DFT results

crystal & space group & theory & result \\
\hline
Cd2 Se3 Zn1 & Cc, No. 9 & DFT (r2SCAN) & average distance between Cd and its 4 nearest neighbours 2.652 Å \\
Mo1 N6 Nb2 Zr3 & P3m1, No. 156 & MACE-MPA-0 (machine-learned potential) & stiffness matrix element C44 84.00 GPa; Hill-averaged Poisson ratio 0.309; longitudinal acoustic velocity (polycrystalline average) 7.441 km s⁻¹; S-wave velocity of the polycrystalline material 3.909 km s⁻¹; θ_D from elastic constants 578.0 K \\
Ag1 Al2 Ti1 & Fm-3m, No. 225 & N12 & DOS near E_F (about ±0.2 eV) 0.931 states/eV per atom; avg. Fermi velocity v_F 2.588 10⁵ m/s \\
Pb1 Sc3 & Pm-3m, No. 221 & DFT (PBEsol) & stiffness matrix element C44 34.56 GPa; Hill-averaged Poisson ratio 0.315; longitudinal acoustic velocity (polycrystalline average) 4.023 km s⁻¹; S-wave velocity of the polycrystalline material 2.091 km s⁻¹; θ_D from elastic constants 246.2 K \\